Task: estimate the LAK on r²SCAN geometries result for an O atom (bonded to 2 In and 2 Zn; 3.88 Å from the defect) at interstitial H (charge -1; as a hydroxyl; nearest metals Zn at 2.7 Å, In at 2.7 Å, Ga at 3.0 Å, Ga at 3.1 Å and In at 3.2 Å) in underdense amorphous InGaZnO4 of density 5.24 g/cm³ (remark: such values missed their lab check; a learned potential made the glass; metals trap two of the electrons, and in HSE06 such forms are almost never as stable as charge +1; includes a lasting rearrangement of the glass).
Answer: quadrupole coupling C_Q of ¹⁷O -3.06 MHz